First-principles data

GGA-PBEsol predicts that Cd₃Be₂Se₅ (Imm2) has a reciprocal of the direction-averaged inverse hole effective mass of 0.281 mₑ.

GGA-PBEsol gives CuAgAsO₃ (Pc) (remark: doubtful) a reciprocal of the direction-averaged inverse hole effective mass of 2.979 mₑ.

GGA-PBEsol gives Rb3NbSe2Te2 (Fmm2) a reciprocal of the direction-averaged inverse hole effective mass of 0.886 mₑ.

r²SCAN predicts that B3 beryllium telluride has a reciprocal of the direction-averaged inverse hole effective mass of 0.285 mₑ.

vdW-DF2 gives C₂₂H₁₂Se₄ (P1̄) (remark: doubtful) a reciprocal of the direction-averaged inverse hole effective mass of 2.524 mₑ.

HSE06 predicts that KPbCoH₆ (Cm) (remark: doubtful) has a reciprocal of the direction-averaged inverse hole effective mass of 1.184 mₑ.

vdW-DF-cx gives Pb₅GeO₈ (P1̄) ((001) biaxial strain, ε∥ = +2%, ε⊥ = 0) (remark: doubtful) a reciprocal of the direction-averaged inverse hole effective mass of 1.628 mₑ.

r2SCAN+D4 predicts that Rb₂NaBi (P6₃/mmc) has a reciprocal of the direction-averaged inverse hole effective mass of 0.664 mₑ.

LDA predicts that RbAlSe₂O₈ (P3̄m1) (at a pressure of 8 GPa) (remark: doubtful) has a reciprocal of the direction-averaged inverse hole effective mass of 2.619 mₑ.

GGA-PBEsol predicts that Ga2AlP3 (Cm) has a reciprocal of the direction-averaged inverse hole effective mass of 0.246 mₑ.

r²SCAN gives C₈H₇ClO₂Ru (P1̄) ((001) in-plane biaxial strain of +1%) (remark: doubtful) a reciprocal of the direction-averaged inverse hole effective mass of 8.837 mₑ.

r2SCAN-L predicts that HHgOF (Pmn2₁) (remark: doubtful) has a reciprocal of the direction-averaged inverse hole effective mass of 1.453 mₑ.